r²SCAN gives BiYO3 in R-3, no. 148 an optical dielectric constant calculated with r2SCAN of 4.25.
r²SCAN gives β-Y2Si2O7 in C2/m an optical dielectric constant calculated with r2SCAN of 3.06.